At the HSE06 level, anatase titanium dioxide (I4_1/amd) ([001], [100] shear strain component = +3.38%) shows an average nearest-neighbor distance ⟨dNN⟩ of 1.928 Å, a minimum first-shell distance around Ti of 1.927 Å and a distance from titanium to the furthest atom in its first coordination sphere of 1.981 Å.
According to r2SCAN, Sc2MnIr2NiAl2 (P-4m2) (remark: doubtful) has an E_f of -0.79 eV atom⁻¹.
At the EAM (force field) level, MgTi2Pt9 (P4/mmm) shows a GH of 46.08 GPa, an aggregate Young's modulus Y (VRH) of 128.8 GPa, a stiffness matrix element C11 of 251.6 GPa, a stiffness matrix element C12 of 192.6 GPa, a stiffness matrix element C13 of 189.5 GPa and a stiffness matrix element C33 of 248.2 GPa.
According to PBEsol, Ta3NbMo2 (I4/mmm) (biaxially strained by -0.5% in the (001) plane) has an average DOS within approximately ±0.4 eV of the Fermi level of 0.970 states/eV per atom, an E_strained − E_unstrained of 0.877 meV atom⁻¹ and a half-trace of the in-plane stress tensor (compression negative) of -1.658 GPa.
At the HSE06+D3(BJ) level, C11H20As2O3 (P1) (remark: doubtful: it includes the strain energy of another functional's geometry) shows an E_f of -0.23 eV atom⁻¹.
According to PBEsol, CdMnSSe (Pmm2) (non-spin-polarized) has an atomic volume of 20.6 Å^3/atom.
At the r2SCAN level, AgAl2S4 (P-42m) (+1% biaxial strain in the (001) plane) shows an a-axis lattice constant of 5.106 Å, a length of lattice vector c of 5.973 Å, a ρ of 3.093 g/cc, an average nearest-neighbor distance ⟨dNN⟩ of 2.302 Å, a minimum first-shell distance around Ag of 2.508 Å and a distance from silver to the furthest atom in its first coordination sphere of 2.508 Å.
According to r2SCAN+SOC, UVC2 (Pnma) (+2.25% [001] uniaxial strain) has an average DOS within approximately ±0.4 eV of the Fermi level of 1.028 states/eV per atom.